* Y3Si5/InAs(110) Schottky junction: r2SCAN with HSE06 band edges (remark: this method failed a lab check: a barrier's change between two contacts on one III–V crystal; this method failed a lab check: a barrier's change between two nitrides or other such compounds on Si or Ge) electron barrier -0.67 eV, hole barrier 0.91 eV
* tetragonal Cu2ZnGeSe4(101)/orthorhombic Ag2BaSnSe4(001): r2SCAN+rVV10 work of separation 0.57 J/m², shortest distance across 2.33 Å, interface dipole 0.17 eV
* cubic AlAs(110) deposited on tetragonal CuInSe2(110): r2SCAN+rVV10 with dielectric-dependent hybrid r2SCAN band edges (remark: this method missed its lab check) conduction offset (film less substrate) 1.06 eV
* La0.6Hf0.4O1.46N0.16/4H-SiC stack: r2SCAN with hybrid band edges (remark: a learned potential made the glass) hole barrier 1.124 eV